DFT results

Formula & Space group & Theory & ΔH$_{f}$ [eV atom⁻¹] \\
\hline
CaLa$_{2}$Zn$_{6}$ & P6/mmm, no. 191 & PET-OMat-S (machine-learned potential) & -0.3 \\
NbV$_{3}$CN$_{3}$ & P3m1, no. 156 & DFT (PBEsol) & -1.0 \\
La$_{2}$PtAu & Pmc2$_{1}$, no. 26 & DFT (PBEsol) & -1.0 \\
Pt3PdGe4 & Pm & DFT (r2SCAN) & -0.5 \\